Calculated properties

| Crystal | Theory | Work of separation [J/m²] | Shortest distance across [Å] | Interface dipole [eV] |
|---|---|---|---|---|
| P41212 SiO2(101) on Fm-3m Mg2Sn(111) | r²SCAN+rVV10 | 1.86 | 2.02 | 1.84 |